GGA-PBEsol predicts that Ni2Cu5 (C2/m) has an E_f of 0.01 eV atom⁻¹. HSE06@PBE predicts that a sheet of PbBrI (P3m1) (2 layers) has a computed energy gap of 3.24 eV. GGA-PBE predicts that the (010) surface of TaNbAsP (Imm2) (3.4 Å film) has an EA of 4.74 eV. GGA-PBE predicts that Ti-site Nb (Nb_Ti) (next to 4 C and 2 N) in Ti2CN (P4/mmm) (sublattice concentration 1/16) has a substitution energy of 0.88 eV. revPBE+D3(BJ) gives a neutral O interstitial defect (O_i) in face-centered cubic Au (supercell of 27 atoms) a DOS near E_F (about ±0.4 eV) of 0.261 states/eV per atom. r²SCAN gives P-site As (As_P) in high-temperature tetragonal NbPO5 (sublattice concentration 1/4) a computed maximum gap around the Fermi energy of 3.711 eV and a computed energy of the lowest unoccupied state relative to the highest occupied state of 3.711 eV. HSE06@PBE gives a (100)-oriented Te5Se surface (C2) (film thickness 5.8 Å) an EA of 5.30 eV. GGA-PBE predicts that a neutral Pb-on-Sn antisite (Pb_Sn) in BaPbSn2O6 (Amm2) (vs. pure elements, 30 atoms/cell) has a formation energy of 2.67 eV. r²SCAN predicts that ordered GaTa0.5Nb0.5O4 (I-42d) has a volume per atom of 12.1 Å3/atom. GGA-PBE predicts that a (100)-oriented GeSi5 surface (I-4m2) (H-terminated 3.9 Å slab) has a computed energy gap of 2.09 eV. WC gives a (100)-oriented Ru2CuAl6 surface (C2/m) (film thickness 16.7 Å) a work function φ of 3.77 eV. r²SCAN gives N-site C (C_N) (next to 4 Hf and 2 Zr) in ordered Hf0.5Zr0.5N (Pmma) (sublattice concentration 1/16) (remark: doubtful: it includes the strain energy of another functional's geometry) a substitution energy of 1.90 eV.